{"formula": "the gas-phase protolysis HfCl4 + CH3CH2OH → Hf(CH3CH2O)Cl3 + HCl", "xc": "transition-state theory with Eckart tunneling on PW6B95-D3(BJ)//ωB97X-D3(BJ)", "remark": "the same calculation in ωB97M-V missed its lab check on rates", "log₁₀ of the rate coefficient in cm³ molecule⁻¹ s⁻¹ at 100 °C in the high-pressure limit": -14.2, "log₁₀ of the rate coefficient in cm³ molecule⁻¹ s⁻¹ at 200 °C in the high-pressure limit": -14.2, "log₁₀ of the rate coefficient in cm³ molecule⁻¹ s⁻¹ at 300 °C in the high-pressure limit": -14.2, "log₁₀ of the rate coefficient in cm³ molecule⁻¹ s⁻¹ at 400 °C in the high-pressure limit": -14.1}
{"formula": "HCl* on Mo3Si(110) (Si-terminated) with 8.9 C per nm² pre-adsorbed", "case": "supercell area of 1.35 nm²", "xc": "rev-vdW-DF2", "remark": "this method missed its lab check on clean surfaces; the surface itself rearranges; may include a further rebuilding of the surface", "surface binding energy of the adsorbate, Eb (negative if bound) [eV]": -0.31, "E_ads − E_ads(clean surface), positive if weaker [eV]": -0.02}